Crystal & Space group & Case & Method & Remark & Maximum saddle-point energy along the path, referenced to the guest atom on a substitutional site [eV] \\
\hline
hafnium & P6_3/mmc & Ni_i diffusion & r²SCAN & this method missed its lab check; a lower path may be missing & 0.82 \\